Calculated properties

Compound  Space group  Case  Method  Remark  Result
HfO2  P2_1/c, monoclinic  baddeleyite cell with a < b < c and monoclinic angle 100°, compressed in the [001] direction, free to deform laterally and in shear  r2SCAN  -  volumetric strain (expansion positive) under 0.8% compressive strain -0.5 %; volumetric strain (expansion positive) under 2% compressive strain -1.3 %; volumetric strain (expansion positive) under 4% compressive strain -2.6 %; volumetric strain (expansion positive) under 6% compressive strain -4.0 %; volumetric strain (expansion positive) under 8% compressive strain -5.4 %; volumetric strain (expansion positive) under 10% compressive strain -6.9 %
Σ7 (321)[-111] symmetric tilt grain boundary in bcc W  -  elongated perpendicular to the interface at 0 K, in-plane lattice constrained, 60-site bicrystal, least width 5.5 Å, interfaces separated by 13 Å, 520 eV cutoff  r2SCAN  -  mean lateral stress (at the highest normal stress, tension positive) 18.9 GPa; shear stress on the boundary plane (at the highest normal stress) 0.0 GPa
CO adsorbed on bare θ-TaN(0001), ending in Ta  -  coverage 1.12 per nm², intact  r2SCAN+rVV10  this method missed its lab check; a lower site may have been missed; the surface is metastable, as it has a lower form  adsorption energy E_ads (negative = exothermic) -3.28 eV
O impurity at the (11-22) symmetric tilt boundary with [1-100] tilt axis in hexagonal close-packed Ru  -  A = 0.95 nm² per solute  r2SCAN  not checked against measurements; the host has moments that may be an artifact  E_seg^FS of an interstitial solute from bulk Ru, solute kept at its as-cleaved position (negative = bound) -4.25 eV
first intermediate in the aqueous cleavage of the Si-Si bond of SiH2(OH)-Si(GeH3)3 (a cluster model of SiGe) by F⁻  -  3 further explicit waters, etchant at 1 mol/L, associative path; at this point: adduct  ωB97M-V/SMD//B3LYP-D4  -  Wiberg bond order (WBO) of the silicon–silicon bond to the leaving group 0.90; IAO charge on the central Si atom 0.96 e; intrinsic atomic orbital (IAO) charge of the departing silicon -0.10 e; Wiberg bond order (WBO) of the new silicon–fluorine bond 0.35
amorphous In-Zn oxide (In:Zn = 1:1)  -  O atom (bonded to 1 In and 3 Zn; 3.08 Å from the defect) at an O vacancy (charge +2; the missing O was bonded to 1 In and 3 Zn; nearest metals Zn at 1.9 Å, In at 2.1 Å, Zn at 2.2 Å, Zn at 3.1 Å and Zn at 3.2 Å)  LAK on r2SCAN geometries  such values missed their lab check; a learned potential made the glass; the sign means little, as η is near 1  C_Q(¹⁷O) -1.07 MHz
amorphous indium gallium zinc oxide with an atomic ratio of In:Ga:Zn = 4:2:3  -  In atom (neighbours O at 2.06, 2.14, 2.20 and 2.21 Å; nearest metal Ga at 2.97 Å; 1.89 Å from the defect) with the most spin in its sphere at an O vacancy (charge +1; the missing O was bonded to 1 In and 2 Ga; nearest metals Ga at 1.8 Å, In at 1.9 Å, Ga at 2.9 Å, In at 3.0 Å and Zn at 3.3 Å)  LAK on r2SCAN geometries  not checked against measurements; a learned potential made the glass; the isotropic part lacks core polarization; this form is never the stable one in HSE06  ¹¹⁵In isotropic hyperfine coupling constant 2722 MHz; principal ¹¹⁵In hyperfine coupling constant of least magnitude 2640 MHz; intermediate-magnitude principal value of the ¹¹⁵In hyperfine tensor 2644 MHz; ¹¹⁵In HFCC (largest-magnitude principal component) 2881 MHz
polar orthorhombic (Pca21) HfO2 with La on 6.25% of the cation sites, Sc on 6.25% of the cation sites and compensating vacancies on 3.12% of the O sites  -  stress-free, one quasi-random Hf28La2Sc2O62 cell, uniform polarization reversal with the polar and spacer layers swapping roles  r2SCAN+rVV10  -  average relative displacement of anions and cations on polarization reversal 0.491 Å; effective charge per anion over the polarization reversal path -1.95 e
gas-phase dissociation SiF4(NMe3)⁺ (in loosely held pieces) → SiF4 + NMe3⁺  -  -  ωB97M-V//ωB97X-D3(BJ)  not checked against measurements  0 K dissociation energy 0.15 eV
electron-induced heterolytic cleavage SbCl2I → SbClI⁺ + Cl⁻ in the gas phase  -  -  ωB97M-V//ωB97X-D3(BJ)  not checked against measurements  thermodynamic threshold (T = 0 K) 7.77 eV
gaseous Ru(C4H6)  -  name: (butadiene)ruthenium  ωB97M-V//ωB97X-D3(BJ)  not checked against measurements  vertical ionisation energy (VIE) 6.43 eV; adiabatic IP 6.31 eV; vertical EA 0.20 eV; adiabatic electron affinity (AEA) 0.24 eV; anion vertical detachment energy 0.21 eV
layer of adsorbed CH3O on silicon-terminated Mo5Si3 (110)  -  surface cell area 1.01 nm²  optB88-vdW//rev-vdW-DF2  not checked against measurements; the surface itself rearranges  ΔE_f per adsorbate at θ = 9.9 nm⁻² (ref. CH4(g), H2O(g), H2(g)) 0.29 eV
abstraction SnCl4(g) + SiH3(g) → SnCl3(g) + SiH3Cl(g)  -  -  CCSD(T)//ωB97X-D3(BJ)  the same calculation in ωB97M-V missed its lab check on activation energies; its basis overbinds saddles with such heavy atoms, so the barrier is probably too low  enthalpy of the doublet transition state relative to the separated reactants at 298 K 16.0 kJ mol⁻¹
zinc-blende AsGa  -  pair made of substitutional boron on the gallium site and substitutional oxygen on the arsenic site, charge +1, atom: O with 1 B at 1.32 Å and 1 Ga at 1.99 Å, part of the defect  r2SCAN ΔSCF  such values missed their lab check; one k-point can split like atoms by about 0.3 eV  ΔE_B(O 1s) relative to O_As (q = +1) 0.33 eV; O 1s BE shift due to initial-state effects, relative to the O-on-As defect at q = +1 -0.47 eV; O 1s XPS shift due to final-state effects (referenced to oxygen substituting for arsenic in the +1 charge state) 0.80 eV
the (102)[010] symmetric tilt grain boundary in C11b WSi2  -  -  r2SCAN  not checked against measurements; a lower structure may exist  specific grain boundary energy 1.955 J/m^2; area-normalized excess volume 0.40 Å
Si2N2O on Si(001)  -  Si dangling bond (backed by three Si, a centre of the Pb family) near the interface, 0.8 Å into the Si from interface 1, total charge 0, reaction: Si• + HF → Si-F + H  r2SCAN+rVV10  one path at one site in one model; the released atom ends up bonded, not free; an end point may not be fully relaxed; the path dips below its start; not checked against measurements  initial-state energy relative to the isolated neutral dangling bond and gas-phase HF 0.05 eV
wurtzite-type ZnO(0001) capacitor with N-terminated NbN(111) electrodes at zero bias  -  t_FE = 8 cation layers, B1-NbN strained to the FE lattice, abrupt monodomain model, layer 1 at the interface P points away from  r2SCAN+rVV10  not checked against measurements; an electrode reconstructed  g(E_F) for cation layer 1 0.0066 per eV per cation; g(E_F) for cation layer 2 0.0012 per eV per cation; g(E_F) for cation layer 3 0.00054 per eV per cation; g(E_F) for cation layer 4 0.00040 per eV per cation; g(E_F) for cation layer 5 0.00042 per eV per cation; g(E_F) for cation layer 6 0.00077 per eV per cation
O in place of one Mo atom 4.6 Å below the Mo/Si-terminated tetragonal MoSi2(110) surface  -  O relaxes off the site  rev-vdW-DF2  -  Δz of O from the topmost clean-surface atoms (positive outward) -4.82 Å; O displacement from the ideal lattice site 1.28 Å; O–Si nearest-neighbour distance 1.72 Å; q_Bader(O) -1.66 e; maximal displacement magnitude among host atoms 0.28 Å
FeSi-type CoSi  -  structure optimized with r2SCAN  LAK + Boltzmann transport with a constant mean free path  the same calculation in r2SCAN missed its lab check; may not be converged  apparent carrier density 1/(e·abs(⟨R_H⟩)) at 295 K 0.213 ×10²² cm⁻³; Hall mobility μ_H at 295 K per nanometer of mean free path 2.25 cm2/V·s
NaTl-type InLi  -  structure optimized with r2SCAN  PBEsol + Boltzmann transport with a constant mean free path  the same calculation in r2SCAN missed its lab check; the lattice has imaginary phonons at 295 K in one or more functionals; the mean Hall coefficient's sign depends on the scattering that is assumed  295 K ordinary Hall coeff. (low field, − for electrons, + for holes) -6.41 ×10⁻¹⁰ m³/C
Ag at the Σ9 (221)[1-10] symmetric tilt grain boundary in bcc Mo  -  substitutional solute on the Mo site, 3.36 atoms nm⁻²  PBEsol + Landauer transport  the same calculation in r2SCAN missed its lab check on pure metals' clean boundaries; may not be converged  solute-induced increase in specific grain boundary resistance 0.031 fΩ m²; AR 0.877 fΩ m²; average electron reflection coefficient 52.1 %; Landauer G/A 0.5935 ×10¹⁵ S/m²
AlF3 adsorbed on hydroxylated α-Al2O3(0001), with 15.3 bridging OH per nm²  -  coverage 0.73 per nm², intact  ωB97M-V//r2SCAN+rVV10  not checked against measurements; counts from the monomer, though the vapour can be largely dimers  adsorption energy E_ads (negative = exothermic) -2.80 eV
4H-CSi  -  substitutional manganese on the silicon site, 4H polytype, charge -1, spin 2, on the quasi-cubic site of Si, about Cs symmetry, nucleus: Si with 4 C at 1.87 to 1.91 Å, 3.1 Å from the atom with the most spin, mean of 3 alike  HSE06  the isotropic part lacks core polarization  isotropic part of the ²⁹Si hyperfine tensor -8.90 MHz; anisotropic HF interaction constant b for ²⁹Si (defined by A∥ = a + 2b) -0.69 MHz
one iridium atom on an unsupported, defect-free monolayer of 1H-NbS2  -  in its adsorbed configuration  rev-vdW-DF2  -  q_Bader(Ir) -0.15 e; Ir magnetic moment (Hirshfeld) 0.00 μ_B; spin moment of the whole cell (N↑ − N↓) 0 μ_B; nearest-neighbor Ir–S distance 2.24 Å; nearest-neighbor Ir–Nb distance 2.69 Å
electron-induced heterolytic cleavage OsO2F → OsO2⁺ + F⁻ in the gas phase  -  -  CCSD(T)//ωB97X-D3(BJ)  not checked against measurements; some of this molecule's thresholds have a large triples correction  thermodynamic threshold (T = 0 K) 11.48 eV
amorphous Ga-Zn oxide (Ga:Zn = 2:1)  -  O atom (neighbours Ga at 1.85 Å (which has 4 O), Ga at 1.89 Å (4 O), Ga at 1.89 Å (3 O); 3.06 Å from the defect) at an O vacancy holding one H (charge 0; as H on metal; the missing O was bonded to 3 Ga; nearest metals Ga at 1.6 Å, Ga at 2.1 Å, Ga at 2.1 Å, Zn at 3.4 Å and Ga at 3.5 Å)  LAK on r2SCAN geometries  a learned potential made the glass; this form is never the stable one in HSE06  N_s↑ − N_s↓ in the atom's PAW sphere 0.008 electrons; atomic p spin population (PAW sphere) 0.045 electrons
gaseous EtOH  -  name: ethanol  ωB97X-D3(BJ)  -  E_ZPE 2.192 eV
OsSi  Pm-3m  randomly placed Si atoms on Os sites, 6.1 per 100 lattice sites, or 12% of the Os sites  PBEsol  many defects may have changed form on relaxing  typical Os–Os nearest-neighbor distance 2.93 Å; typical nearest-neighbor distance from Os to Si 2.48 Å; typical Si–Si nearest-neighbor distance 2.58 Å
perovskite SrTiO3:Zr (1 Zr_Ti per 4 f.u.)  -  (001) film coherently strained to SrRuO3, space group P4  DD-PBE0 on r2SCAN+rVV10 geometries  not checked against measurements; functionals give different space groups; for one orientation of the dopants  theoretical E_gap 3.68 eV
ZnF2(110)  -  reaction Zn(Me2amd)* + F* + H(Me2amd)(g) → Zn(Me2amd)2* + HF(g) (Me2amd = N,N'-dimethylacetamidinate) at a top Zn atom (originally bonded to 5 F), 1.65 nm² cell  HSE06-D3(BJ)//r2SCAN+rVV10  not checked against measurements; a state may be metastable  reaction energy of ligand uptake 0.21 eV
the aqueous cleavage of the Si-N bond of Si(NH2)3-NH2 (a cluster model of silicon nitride) by H3PO4 with H3O⁺  -  3 further explicit waters, etchant at 1 mol/L, its parts already together, associative path  LC-ωPBE-D3(BJ)/SMD//B3LYP-D4  this method missed its lab check; in ωB97M-V/SMD it lies below a neighboring minimum, so is no barrier from that side  ΔG(isolated reactants → TS4 with 2 H transfers) at 25 °C -157.4 kJ mol⁻¹
SrTiO3 (perovskite, 8 f.u.) with Mg-for-Ti substitution (×1) and O vacancy (×1)  -  stress-free P1 cell, most stable ordering found, pseudocubic frame with a ≤ b ≤ c, single-domain state at 0 K, strain held fixed  PBEsol  the same calculation in r2SCAN+rVV10 missed its lab check; the cell is polar, so this may be a frozen ferroelectric's response; omits the quantum motion that keeps real SrTiO3 non-polar  dielectric constant along c between fields of ±1 MV/cm 194; dielectric polarization induced by a c-axis bias of 1 MV/cm of the stiffer polarity 16.34 μC/cm2; stored energy per unit volume at 1 MV/cm applied along c in the stiffer sense 5.74 J/cm³; P_ind (1 MV/cm, c axis, softer polarity) 17.76 μC/cm2; energy storage density at 1 MV/cm in the softer direction along the c axis 6.03 J/cm³